Computed values

* CdZnSb2(001) surface (P212121): HSE06, as a correction to r2SCAN+rVV10 (remark: about 0.3 eV less on a face of like energy) ionisation energy calculated with HSE06 4.41 eV, HSE06 electron affinity 3.94 eV
* Ir5Pt (P4/mmm): r²SCAN density 22.23 g/cm3, energy relative to competing phases 30 meV per atom, cohesion energy 6.85 eV atom⁻¹, electronic DOS g(EF) 1.02 per eV per atom
* K2HfF6 (C2/c): G0W0@r2SCAN calculated minimum direct gap minus fundamental gap from G0W0, excluding exciton binding 0.13 eV
* AgGa2AsSe2 (I-4m2): r2SCAN+rVV10 minimum swap energy ΔE_swap over pairs of unlike atoms 0.97 eV